Crystal  Space group  System  Method  Remark  Result
CaSn3Se4  Pm-3m  -  HISS  doubtful  mixing energy relative to SnSe and CaSe in the Fm-3m structure -0.377 meV atom⁻¹
MgZn2SSe2  I-4m2  -  PBEsol+D3  -  atomic volume 22.4 A^3/atom
MoSeTe  R3m  -  rev-vdW-DF2  -  lowest Γ-point phonon frequency excluding acoustic modes (imaginary reported as negative) 135.7 1/cm
K3As  P63/mmc  -  GW (G0W0 from PBE)  -  computed band gap 0.48 eV
LiO2Cl  Cmcm  at 1 GPa  r²SCAN+D3(BJ)  -  lowest Γ-point phonon frequency excluding acoustic modes (imaginary reported as negative) 48.10 1/cm
MnZn4  Im-3m  -  DFT-PBEsol  not the ground state  atomic volume 17.9 A^3/atom
Ga3InN3As  P3m1  -  DFT-HSE06  -  atomic volume 15.1 A^3/atom
TiMo3S6Te2  P3m1  +3% (0001) biaxial strain, out-of-plane dimension fixed  rVV10  without LO-TO splitting  highest-frequency Γ mode without LO–TO splitting 391 1/cm
AuAgCl6  R-3  -  DFT-HSE06  without LO-TO splitting  highest-frequency Γ mode without LO–TO splitting 328 1/cm
IrPdO4  Cmmm  +0.75% biaxial strain in the (001) plane  DFT-r2SCAN  without LO-TO splitting  highest-frequency Γ mode without LO–TO splitting 707 1/cm
SiO2  C2221  under 4 GPa pressure  DFT-r2SCAN  -  longest O bond length in the first coordination shell 1.615 Å; relative change in volume ΔV/V0 -13.48 %
TiRu2Ni  P4/mmm  -  DFT-PBEsol  -  θD from elastic constants 483.1 K
CuAu-I-type MnPd  -  uniaxially strained by -1.5% along [110]  DFT (LDA)  -  magnetic moment 0.00 μB/atom
CaLa2Ir  R3m  -  DFT-HSE06  without LO-TO splitting  highest-frequency Γ mode without LO–TO splitting 138 1/cm
Zn2SSe  P-4m2  +1.6% biaxial strain in the (001) plane  DFT-PBEsol  -  computed smallest direct gap 1.520 eV
ordered BaPtZn0.75Cd0.25  Imm2  -  DFT-PBEsol  -  computed band gap 0.00 eV
MgCdSe2  R3m  -  DFT-PBEsol  without LO-TO splitting  highest-frequency Γ mode without LO–TO splitting 304 1/cm
Pb2STe  R-3m  -  DFT-HSE06  -  computed band gap 0.87 eV
NaMoCl6  R-3  +3% [0001] uniaxial strain, lateral dimensions fixed  DFT-r2SCAN  -  lowest Γ-point phonon frequency excluding acoustic modes (imaginary reported as negative) -377.7 1/cm
ordered TlCd0.5Zn0.5F3  P4/mmm  biaxially strained by +1.2% in the (001) plane  DFT-r2SCAN  -  out-of-plane strain normal to (001) -0.887 %
Y5Co4Cu  P4/mmm  -  DFT-r2SCAN  -  DOS within ~0.2 eV of EF 0.536 states/eV per atom; near-EF spin polarization 6.13 %; largest on-site spin moment 1.371 μ_B
TaNb4Mo  Cmmm  uniaxially strained by -1% along [100]  DFT (LDA)  -  DOS within ~0.2 eV of EF 1.214 states/eV per atom
V2TiO5  Cmcm  -  DFT-r2SCAN  -  enthalpy of formation -2.89 eV atom⁻¹
NaB2NbO6  R-3  -  AM05  -  relative permittivity εr (electronic contribution, averaged over directions) 3.838; n_avg (long-wavelength limit, mean over directions) 1.959; birefringence (ne − no) -0.366